DFT results

ZnLa2C2 in I4/mmm, #139 | DFT-r2SCAN | optical reflectivity at a wavelength of 589 nm: 44.78 % | index of refraction n for 589 nm light: 3.636 | Im(ñ) at 589 nm: 2.201 | index of refraction n for 193 nm light: 1.871 | Im(ñ) at 193 nm: 1.535
Sr2RuCoO6 in C2/m, #12 | DFT-PBEsol (remark: doubtful) | optical reflectivity at a wavelength of 589 nm: 37.70 % | Im(ñ) at 589 nm: 1.862
zinc oxide in P3m1, #156, +2.4% uniaxial strain along [11-20] | DFT-HSE06 | optical reflectivity at a wavelength of 589 nm: 11.94 % | index of refraction n for 589 nm light: 2.056 | Im(ñ) at 589 nm: 0.000 | index of refraction n for 193 nm light: 1.892 | Im(ñ) at 193 nm: 0.338; vs experiment: unstrained ZnO (zincite, P63mc): refractive index 2.013 (at 589 nm)
Ca2GeSe4 in Cmmm, #65 | DFT-r2SCAN | optical reflectivity at a wavelength of 589 nm: 20.02 % | index of refraction n for 589 nm light: 2.510 | Im(ñ) at 589 nm: 0.482 | index of refraction n for 193 nm light: 2.086 | Im(ñ) at 193 nm: 2.017
YAsTe in Pnma, #62, +3% shear strain between [001] and [100] | TASK (remark: doubtful: the cells may differ in a second way, such as a distortion that only some of them made, so their differences needn't come from the stated change) | optical reflectivity at a wavelength of 589 nm: 39.40 % | index of refraction n for 589 nm light: 3.951 | Im(ñ) at 589 nm: 1.252 | index of refraction n for 193 nm light: 1.627 | Im(ñ) at 193 nm: 2.280
silver gallium telluride in P-4m2, #115 | DFT-PBEsol | optical reflectivity at a wavelength of 589 nm: 29.81 % | index of refraction n for 589 nm light: 3.184 | Im(ñ) at 589 nm: 0.800 | index of refraction n for 193 nm light: 1.127 | Im(ñ) at 193 nm: 2.176; vs experiment: AgGaTe2 (chalcopyrite, I-42d): refractive index 3.3
zeta′-Au5Sn, +1.5% shear strain between [0001] and [1-100] | MS-PBEl | optical reflectivity at a wavelength of 589 nm: 68.92 % | index of refraction n for 589 nm light: 1.790 | Im(ñ) at 589 nm: 3.905 | index of refraction n for 193 nm light: 1.615 | Im(ñ) at 193 nm: 1.736
ZnBi2O6 in Pnnm | DFT-PBEsol | optical reflectivity at a wavelength of 589 nm: 24.94 % | Im(ñ) at 589 nm: 1.052 | index of refraction n for 193 nm light: 2.234 | Im(ñ) at 193 nm: 1.068
SnGe5Se5Te in P2/m, #10, at 2 GPa | DFT-r2SCAN | optical reflectivity at a wavelength of 589 nm: 74.47 % | index of refraction n for 589 nm light: 4.395 | Im(ñ) at 589 nm: 6.306 | index of refraction n for 193 nm light: 1.004 | Im(ñ) at 193 nm: 1.368
L12 PtNi3 in Pm-3m, #221, +3.6% shear strain between [110] and [001] | DFT-PBEsol | optical reflectivity at a wavelength of 589 nm: 70.91 % | index of refraction n for 589 nm light: 2.411 | Im(ñ) at 589 nm: 4.638 | index of refraction n for 193 nm light: 1.399 | Im(ñ) at 193 nm: 1.736
PdHg2Zn2 in R-3m, #166 | MVS | optical reflectivity at a wavelength of 589 nm: 60.90 % | index of refraction n for 589 nm light: 2.249 | Im(ñ) at 589 nm: 3.529 | index of refraction n for 193 nm light: 0.644 | Im(ñ) at 193 nm: 1.729
Ni5AlSe2 in I4/mmm, #139, +2.25% biaxial strain in the (001) plane | rev-vdW-DF2 | optical reflectivity at a wavelength of 589 nm: 60.62 % | index of refraction n for 589 nm light: 2.632 | Im(ñ) at 589 nm: 3.680 | index of refraction n for 193 nm light: 1.728 | Im(ñ) at 193 nm: 1.599
MgBi2O6 in P42/mnm | DFT-PBEsol | optical reflectivity at a wavelength of 589 nm: 22.03 % | index of refraction n for 589 nm light: 2.627 | Im(ñ) at 589 nm: 0.567 | index of refraction n for 193 nm light: 2.234 | Im(ñ) at 193 nm: 0.730
Ba2Ag4CuGe3 in P-4m2, #115, +1.5% biaxial strain in the (001) plane | DFT-r2SCAN | optical reflectivity at a wavelength of 589 nm: 56.58 % | index of refraction n for 589 nm light: 2.133 | Im(ñ) at 589 nm: 3.136 | index of refraction n for 193 nm light: 1.214 | Im(ñ) at 193 nm: 1.735
Ba4PbSeI2 in P2/m | DFT-r2SCAN | optical reflectivity at a wavelength of 589 nm: 24.13 % | index of refraction n for 589 nm light: 2.519 | Im(ñ) at 589 nm: 0.948 | index of refraction n for 193 nm light: 1.681 | Im(ñ) at 193 nm: 1.354
CrRuFeAl in F-43m | TM | optical reflectivity at a wavelength of 589 nm: 68.21 % | index of refraction n for 589 nm light: 5.714 | Im(ñ) at 589 nm: 5.178 | index of refraction n for 193 nm light: 1.018 | Im(ñ) at 193 nm: 1.977